Calculated properties

compound  space group  functional  E_f [eV atom⁻¹]
BeSiO2(OH)2  P2_1  r²SCAN+rVV10  -2.2